We ran DFT-PBE on PtV$_{2}$P$_{2}$Br$_{2}$ [C2/m] (-1% strain applied along the [100] axis) and found that its a-axis length is 12.57 Å, its lattice parameter b is 3.489 Å, its c lattice constant is 6.252 Å, its calculated density is 6.480 g/cc, its mean nearest-neighbor separation is 2.408 Å and its distance from vanadium to the closest atom in its first coordination shell is 2.297 Å. When NbN [Fm-3m] is calculated with DFT-PBE, the a-axis length is 4.410 Å, the calculated density is 8.283 g/cc and the mean nearest-neighbor separation is 2.205 Å. Experimentally, it has a = 4.4 Å (fcc) and a density of 8.4 g/cm³ (fcc, 298 K). We ran DFT-PBEsol on Cu$_{4}$BiAs$_{3}$S$_{4}$ [Pm] ((001)-plane biaxial strain: +0.8%) and found that its a-axis length is 5.456 Å, its lattice parameter b is 3.891 Å, its c lattice constant is 11.40 Å, its calculated density is 5.598 g/cc, its mean nearest-neighbor separation is 2.296 Å and its distance from arsenic to the closest atom in its first coordination shell is 2.285 Å. When BaSrPd$_{4}$As$_{4}$ [C2/m] is calculated with DFT-PBE, the a-axis length is 11.33 Å, the lattice parameter b is 4.492 Å, the c lattice constant is 9.013 Å, the calculated density is 7.493 g/cc, the mean nearest-neighbor separation is 2.719 Å and the conventional unit cell angle β is 113.4 deg. We ran DFT-PBE on Na$_{2}$SrSnO$_{4}$ [P-6m2] and found that its a-axis length is 4.039 Å, its c lattice constant is 9.371 Å, its calculated density is 3.967 g/cc, its mean nearest-neighbor separation is 2.190 Å, its distance from tin to the closest atom in its first coordination shell is 1.955 Å and its distance from Sn to its farthest first-shell neighbor is 1.955 Å. When HfZr$_{3}$ [P6$_{3}$/mmc] ((0001)-plane biaxial strain: -1.6%) is calculated with DFT-PBEsol, the a-axis length is 6.252 Å, the c lattice constant is 5.157 Å, the calculated density is 8.602 g/cc, the mean nearest-neighbor separation is 3.118 Å, the distance from zirconium to the closest atom in its first coordination shell is 3.116 Å and the distance from Zr to its farthest first-shell neighbor is 3.151 Å. When NiPt [P-6m2] (+1.2% uniaxial strain along [0001]) is calculated with DFT-PBEsol, the a-axis length is 2.673 Å, the c lattice constant is 4.235 Å, the calculated density is 16.08 g/cc, the mean nearest-neighbor separation is 2.620 Å, the distance from platinum to the closest atom in its first coordination shell is 2.620 Å and the distance from Pt to its farthest first-shell neighbor is 2.673 Å. When hexagonal Fe2AsBr [#187] (under 10 GPa) is calculated with DFT-PBEsol, the a-axis length is 3.654 Å, the c lattice constant is 4.979 Å, the calculated density is 7.688 g/cc, the mean nearest-neighbor separation is 2.362 Å, the distance from bromine to the closest atom in its first coordination shell is 2.506 Å and the distance from Br to its farthest first-shell neighbor is 2.506 Å. When RuCuAl$_{4}$ [P4/mmm] is calculated with DFT-PBEsol, the a-axis length is 4.265 Å, the c lattice constant is 5.396 Å, the calculated density is 4.610 g/cc, the mean nearest-neighbor separation is 2.518 Å, the distance from ruthenium to the closest atom in its first coordination shell is 2.515 Å and the distance from Ru to its farthest first-shell neighbor is 2.698 Å. We ran DFT (LDA) on NbW$_{2}$Mo$_{3}$ [C2/m] ((001)-plane biaxial strain: +1.6%) and found that its a-axis length is 10.10 Å, its lattice parameter b is 3.187 Å, its c lattice constant is 6.234 Å, its calculated density is 13.14 g/cc, its mean nearest-neighbor separation is 2.702 Å and its distance from molybdenum to the closest atom in its first coordination shell is 2.678 Å. We ran DFT-PBEsol on CdZn$_{2}$S$_{2}$Te [P3m1] ((11-20)-plane biaxial strain: +1%) and found that its a-axis length is 4.065 Å, its c lattice constant is 20.34 Å, its calculated density is 5.011 g/cc, its mean nearest-neighbor separation is 2.438 Å, its distance from cadmium to the closest atom in its first coordination shell is 2.515 Å and its distance from Cd to its farthest first-shell neighbor is 2.765 Å. When HfZrO4 [Pc] is calculated with DFT-PBEsol, the a-axis length is 5.027 Å, the lattice parameter b is 5.230 Å, the c lattice constant is 5.047 Å, the calculated density is 8.351 g/cc, the mean nearest-neighbor separation is 2.060 Å and the conventional unit cell angle β is 90.37 deg.